Computed values

When K2CaF4 (space group I4/mmm) is calculated with DFT-r2SCAN, the magnetization M is 0.00 Bohr magnetons per atom.